Calculated properties

DFT (r2SCAN) predicts that the (211) face of BaCoO3 in No. 221 (remark: perhaps lowered by a distortion) has an E_surf of 0.90 J/m^2.

DFT (r2SCAN) predicts that the (0001) face of Ni3AlSi2 in No. 191 (no spin) has an E_surf of 1.88 J/m^2.

DFT (r2SCAN) gives the (211) face of Cr6GaGe in No. 200 an E_surf of 1.55 J/m^2.

DFT (r2SCAN) gives the (114) surface of GdCo2Ga2 in I4/mmm an E_surf of 1.51 J/m^2.

DFT (r2SCAN) predicts that the (101) face of Ca3TbAlTi3O12 in No. 7 has an E_surf of 1.41 J/m^2.

r2SCAN+rVV10 predicts that the (20-1) face of CrNb2Se4 in No. 12 has an E_surf of 0.50 J/m^2.

DFT (r2SCAN) predicts that the (103) face of PrMn2Si2 in No. 139 has an E_surf of 1.22 J/m^2.

r2SCAN+rVV10 gives the (100) face of TiMoCo2Si2 in No. 122 (no spin) an E_surf of 3.13 J/m^2.